Simulation summary

| Crystal | Space group | System | Theory | Remark | Result |
|---|---|---|---|---|---|
| PdCd₂Au | Fmmm | - | HSE06 hybrid DFT | doubtful: it relaxed to a cell whose proportions differ from the given one's by over 8% | volume 18.0 Å³ per atom |
| Ni₂In | Fd-3m | - | optB88-vdW | - | energy of formation 0.03 eV per atom |
| CsCdGaCl₆ | P312 | - | GGA-PBEsol | - | static permittivity 7.1 |
| ZnSbI | Cmcm | - | r2SCAN+D3(BJ) | - | energy of formation -0.48 eV per atom |
| GaAl₂SbP₂ | Cm | - | PET-MAD-S 1.6 (machine-learned potential) | without LO-TO splitting | top optical phonon 428 cm⁻¹ |
| Cu₃AlS₄ | I-42m | +2.25% uniaxial deformation along [001] | HSE06 hybrid DFT | - | volume 18.2 Å³ per atom |
| CrMn₂Ni | P4/mmm | - | optPBE-vdW | doubtful | energy of formation 0.01 eV per atom |
| CrRh | Pmma | at 2 GPa | r2SCAN meta-GGA | - | lattice constant a 4.145 Å; lattice constant b 2.633 Å; lattice constant c 4.570 Å; density 10.31 g/cm³; mean distance to the nearest neighbour 2.546 Å; shortest distance from Cr to its first shell of neighbours 2.540 Å |